Computed values

Calculations on trigonal CoCuSn2 [P-3m1, No. 164] with HISS yield a D(E) averaged from about 0.4 eV below to about 0.4 eV above EF of 0.398 states/eV per atom.

With LDA, we obtain for monoclinic W4CuAgAl6 [C2/m, No. 12] a D(E) averaged from about 0.4 eV below to about 0.4 eV above EF of 0.547 states/eV per atom.

Calculations on monoclinic ZrSnSe4 [P2/m, No. 10] with LDA (VWN) yield a D(E) averaged from about 0.4 eV below to about 0.4 eV above EF of 0.320 states/eV per atom.

Calculations on antiperovskite Cr3PtN with revTPSS (remark: not the ground state; doubtful) yield a D(E) averaged from about 0.4 eV below to about 0.4 eV above EF of 1.246 states/eV per atom.

Calculations on orthorhombic Zr4TaAl [Amm2, No. 38] with r2SCAN+rVV10 yield a D(E) averaged from about 0.4 eV below to about 0.4 eV above EF of 0.984 states/eV per atom.

Calculations on monoclinic Sr3FeCu2O6 [C2/m, No. 12] (cell parameters taken from Ca3FeCu2O6) with PBEsol yield a D(E) averaged from about 0.4 eV below to about 0.4 eV above EF of 0.197 states/eV per atom, a spin polarization near the Fermi level of -36.54 % and a highest spin moment of any atom of 2.446 Bohr magnetons.

With vdW-DF-cx, we obtain for tetragonal TaVIr6Al4 [I4/mmm, No. 139] a D(E) averaged from about 0.4 eV below to about 0.4 eV above EF of 0.374 states/eV per atom.

With LDA, we obtain for trigonal Pd9CdIn2 [P-3m1, No. 164] a D(E) averaged from about 0.4 eV below to about 0.4 eV above EF of 0.820 states/eV per atom and a mixing enthalpy with respect to Pm-3m Pd3In and Pm-3m Pd3Cd of 2.088 meV/atom.